Simulation summary

optB88-vdW predicts that Ta2SiGe3 (P3m1) has a mean atomic volume of 24 Å³ per atom.
r²SCAN gives GeSiN2O (No. 8) (+1% biaxial strain in the (001) plane) a mean atomic volume of 13 Å³ per atom.